* Na6Si2O7 [P1]: r²SCAN enthalpy of formation -2.4 eV atom⁻¹ [experiment: Na6Si2O7 (phase not stated): formation enthalpy -3583 kJ/mol, or -2.4755 eV/atom (298 K)]
* LiLa(CN2)2 [P2_1/m, monoclinic]: r²SCAN enthalpy of formation -0.9 eV atom⁻¹
* LiBOF2 [Cmc2_1, orthorhombic]: GGA-PBE enthalpy of formation -2.8 eV atom⁻¹
* ZrH3 [Pm-3n, cubic]: r²SCAN enthalpy of formation -0.4 eV atom⁻¹
* EuOs4B4 [P42/nmc]: r²SCAN enthalpy of formation -0.2 eV atom⁻¹
* SrLaGaO4 [I4mm]: r2SCAN+rVV10 enthalpy of formation -3.1 eV atom⁻¹
* Na2Fe2MoO5 [P-1, triclinic]: r2SCAN+U enthalpy of formation -1.8 eV atom⁻¹
* Ba3BiO3Br3 [Pnma, orthorhombic]: r2SCAN+rVV10 enthalpy of formation -2.5 eV atom⁻¹
* RbLuAgTe4 [P4/nmm, tetragonal]: r2SCAN+rVV10 enthalpy of formation -0.9 eV atom⁻¹
* MoN [P-6m2], no spin: r²SCAN enthalpy of formation -0.5 eV atom⁻¹ [experiment: MoN (phase not stated): formation enthalpy -70 kJ/mol]
* Pa8Ni6In [R-3]: r²SCAN enthalpy of formation -0.3 eV atom⁻¹
* K3Cr4F12 [P1, triclinic]: r2SCAN+U enthalpy of formation -2.9 eV atom⁻¹
* KBO2 [R-3c]: r2SCAN+rVV10 enthalpy of formation -2.5 eV atom⁻¹ [experiment: formation enthalpy -994.96 kJ/mol (298 K)]
* IrVO4 [Cc, monoclinic]: r2SCAN+rVV10 enthalpy of formation -1.8 eV atom⁻¹
* Li4Sr3Ge2N6 [C2/m, monoclinic]: r2SCAN+rVV10 enthalpy of formation -0.7 eV atom⁻¹
* KCuSn3 [I4mm, tetragonal]: GGA-PBE enthalpy of formation -0.1 eV atom⁻¹
* YO(OH) [P2_13, cubic]: GGA-PBE enthalpy of formation -2.6 eV atom⁻¹
* RbFeO2 [I-42d, tetragonal]: HSE06 enthalpy of formation -1.8 eV atom⁻¹
* MnFeCrO4 [Imma, orthorhombic]: r²SCAN enthalpy of formation -2.1 eV atom⁻¹
* SrPbScOsO6 [Cm, monoclinic]: r²SCAN enthalpy of formation -2.3 eV atom⁻¹
* CsPt3Pb [Cmcm, orthorhombic]: r²SCAN enthalpy of formation -0.2 eV atom⁻¹
* K4PbO4 [I-4, tetragonal], NM calculation: GGA-PBE enthalpy of formation -1.2 eV atom⁻¹
* Hg3Te2I2 [Pmma]: r2SCAN+rVV10 enthalpy of formation -0.2 eV atom⁻¹
* Mg2Ni3GeO8 [R3m]: r²SCAN enthalpy of formation -1.8 eV atom⁻¹
* Rb2OsNbO6 [P-6m2, hexagonal]: r²SCAN enthalpy of formation -2.0 eV atom⁻¹
* NaOH [P6_3/m, hexagonal]: GGA-PBE enthalpy of formation -1.3 eV atom⁻¹ [experiment: NaOH (Cmcm): formation enthalpy -427 kJ/mol (298 K)]
* CsBi2O3I [R3m]: r2SCANh enthalpy of formation -1.3 eV atom⁻¹
* Cs2Tl2IrO4 [C2/m]: r2SCAN+rVV10 enthalpy of formation -1.1 eV atom⁻¹
* Li2GaAlS4 [I-4, tetragonal]: HSEsol enthalpy of formation -1.3 eV atom⁻¹
* SrIBr [P4/nmm, tetragonal]: HSEsol enthalpy of formation -2.1 eV atom⁻¹
* LiYRh4B4 [F222]: GGA-PBE enthalpy of formation -0.5 eV atom⁻¹
* YBeScO4 [Pnma, orthorhombic]: r²SCAN enthalpy of formation -3.6 eV atom⁻¹